Simulation summary

K₄NaAt₅ (R-3m), (11-20)-oriented surface, 5.0 Å thick film by PBEsol => E_surf 0.15 J/m²
L12 Ni₃Fe, In at the Ni position, site fraction 1/24 by PBEsol+DMFT => largest long-lived d-shell local moment in the paramagnetic state 2.566 μ_B, max. d-shell μ_inst 2.771 μ_B
La2Cu3Ga6 (P-62m) by r2SCAN+SOC (remark: doubtful: it includes the strain energy of another functional's geometry) => E_form -0.46 eV per atom
KScSe₂ (R-3m) by r²SCAN => theoretical maximum bandgap in the neighbourhood of the Fermi energy 1.752 eV, theoretical energy separation between the highest filled and lowest empty states 1.752 eV
triclinic copper tungstate, Ag at the W position, site fraction 1/4 by HSE06 (remark: not the ground state) => theoretical maximum bandgap in the neighbourhood of the Fermi energy 1.519 eV, theoretical energy separation between the highest filled and lowest empty states 1.519 eV, total spin magnetic moment of the cell 3 μ_B, maximum site-projected spin moment 0.799 μ_B [experiment: undoped CuWO4 (P-1): band gap 2.3 eV]
Li2TlAlSe4 (I-4), neutral Li vacancy (site 2 of 2), 32-atom cell, from the pure elements by PBEsol => formation energy 3.26 eV
Pb₃Sn₂Se₂Te₃ (R3m), (11-20)-oriented surface, 8.8 Å thick film by HSE06 => theoretical lowest direct bandgap 1.258 eV
RuPdZnGa (F-43m) by PBEsol => elastic tensor component C44 106.5 GPa, Poisson's ratio (Voigt–Reuss–Hill average) 0.308, polycrystalline P-wave velocity 5.464 km/s, polycrystalline shear wave velocity 2.877 km/s, elastic Debye temperature θ_D 402.4 K
Ni₂PtAg₅ (Cmmm) by PBEsol => cell volume per atom 14.8 Å³/atom
Cu₂CdSiS₂Te₂ (C2), Se at the Te position, site fraction 1/8 by r²SCAN => unit cell dimension a 12.22 Å, unit-cell edge length b 5.781 Å, lattice constant c 5.773 Å, doped-site bond distance d_avg, averaged over the 4 nearest neighbours 2.503 Å, volume change per atom -1.401 %
Zr₂N₂Te (P6₃/mmc), As at the Te position, site fraction 1/6 by r²SCAN => unit cell dimension a 3.682 Å, lattice constant c 14.06 Å, doped-site bond distance d_avg, averaged over the 18 nearest neighbours 3.349 Å, volume change per atom -1.415 %
YZr₂N₃ (I4/mmm), P at the N position (next to 1 Y and 5 Zr), site fraction 1/15 by GAM => ΔE_sub 1.58 eV